Calculated properties

Calculations on the (010) surface of La6PAs5 (C2/m) (12.9 Å film) with r2SCAN meta-GGA yield an E_vac − E_CBM of 3.38 eV. Calculations on a neutral cobalt-on-nickel antisite (Co_{Ni}) in CoNi2Ga6 (#164) (36 atoms per supercell, pure elements as reference) with HSE06 hybrid DFT (remark: doubtful: it includes the strain energy of another functional's geometry) yield a ΔEf of 1.10 eV. Calculations on gallium at the germanium position (Ga_{Ge}) (8-fold site) in Y2Pt4InGe3 (#21) (sublattice concentration 1/9) with r2SCAN meta-GGA yield an energy of substitution of -0.38 eV. With HSE06 hybrid DFT, we obtain for Cd2Hg4Se3Te3 (Cm) a computed maximum bandgap in the neighbourhood of the Fermi energy of 0.259 eV and a computed gap between the highest occupied and lowest unoccupied levels of 0.259 eV. With GGA-PBEsol, we obtain for the (100) surface of Ti2Al5 (C2/m) (5.7 Å film) a DOS within ~0.2 eV of EF of 1.142 states/eV per atom. Calculations on a (0001)-oriented Ru4Rh3 surface (#176) (film thickness 4.3 Å) with GGA-PBEsol yield a surface energy σ of 2.70 J/m^2. With r2SCAN meta-GGA, we obtain for a (100)-oriented Ag2HgSiSe4 surface (#121) (film thickness 5.8 Å) a computed minimum direct energy gap of 1.537 eV. Calculations on a (11-20)-oriented LaIrAs2 surface (#166) (film thickness 10.2 Å) with GAM (remark: doubtful: it includes the strain energy of another functional's geometry) yield a surface energy σ of 0.70 J/m^2. With GGA-PBEsol, we obtain for a (001) film of NiSi (about 8 Å thick, with Pd for the outermost Ni) a vacuum work function of 4.62 eV. Calculations on Ca3MgO4 (Cmmm) with B3PW91 yield a computed maximum bandgap in the neighbourhood of the Fermi energy of 5.896 eV and a computed gap between the highest occupied and lowest unoccupied levels of 5.896 eV. With N12, we obtain for RhCo5Ni (#160) a magnetic moment per atom of 1.29 μ_B/atom. Calculations on the (100) surface of Y3Cu2 (Cmmm) (8.9 Å film) with HSE06 hybrid DFT yield a vacuum work function of 3.10 eV. Calculations on a (11-20)-oriented Sc2AsS surface (#166) (film thickness 3.7 Å) with r2SCAN meta-GGA yield a surface energy σ of 1.15 J/m^2. With HSE06 hybrid DFT, we obtain for a (001)-oriented K2TeSe3 surface (#14) (film thickness 12.5 Å) a computed minimum direct energy gap of 2.741 eV. Calculations on a neutral vacant indium site (Va_{In}) (site 3 of 3) in In3GaAl3P7 (#44) (28 atoms per supercell, pure elements as reference) with GGA-PBEsol yield a ΔEf of 4.23 eV. Calculations on lead at the silicon position (Pb_{Si}) in tantalum disilicide (#153) (sublattice concentration 1/18) with GGA-PBEsol yield a DOS within ~0.4 eV of EF of 0.307 states/eV per atom. With HSE06 hybrid DFT, we obtain for a (001)-oriented ScIrGa2 surface (#11) (film thickness 14.4 Å) a DOS within ~0.2 eV of EF of 0.403 states/eV per atom. Calculations on the (10-10) surface of Sc3RuPt2 (P-3m1) (3.9 Å film) with GAM yield a DOS within ~0.2 eV of EF of 0.665 states/eV per atom. With HSE06 hybrid DFT, we obtain for a (10-11)-oriented Ru2Pt3 surface (#166) (film thickness 7.0 Å) a DOS within ~0.2 eV of EF of 0.793 states/eV per atom. With r2SCAN meta-GGA, we obtain for a (100)-oriented Ti2RuNiGe2 surface (#31) (film thickness 3.8 Å) an average nearest-neighbor distance ⟨dNN⟩ of 2.370 Å, a slab thickness d between the centres of the outermost atoms of 2.784 Å and a shortest interatomic distance of 2.326 Å. Calculations on SrPdF5 (#15) with r2SCAN meta-GGA (remark: doubtful: a missing or small moment may come from starting with too little spin, or none) yield a computed maximum bandgap in the neighbourhood of the Fermi energy of 0.507 eV and a computed gap between the highest occupied and lowest unoccupied levels of 0.000 eV. With GGA-PBEsol, we obtain for a (11-20)-oriented CaMgCu2P2 surface (#164) (film thickness 5.9 Å) (remark: doubtful: the gap is so narrow that the bands may be crossed or inverted) a computed minimum direct energy gap of 0.045 eV. With DFT-LDA, we obtain for the (010) surface of Cu5Sb (C2/m) (7.5 Å film) (remark: doubtful: it includes the strain energy of another functional's geometry) a surface energy σ of 1.27 J/m^2. Calculations on scandium at the calcium position (Sc_{Ca}) in CaPd6Bi (#123) (sublattice concentration 1/4) with GGA-PBEsol yield a lattice parameter a of 4.045 Å, a c of 8.065 Å, an average distance from the dopant site to its 12 nearest neighbors of 2.811 Å and a relative variation of the volume per atom of -1.007 %.